Simulation summary

Ca3MnReO7 (I4mm, no. 107) by PBEsol → volume 11.8 Å³/atom
tantalum(IV) sulfide (TaS2), isolated sheet, under an in-plane biaxial strain of +3% by PBEsol → density of states within about 0.2 eV of the Fermi level 0.561 states/eV per atom, energy relative to the unstrained cell 20.35 meV/atom, mean in-plane stress, positive in tension 3.251 N/m
YScB2O6 (R-3, no. 148) by r²SCAN → volume 10.9 Å³/atom
CdZnF4 (Cmmm, no. 65) by PBEsol (remark: without LO-TO splitting) → highest zone-center phonon frequency 486 cm-1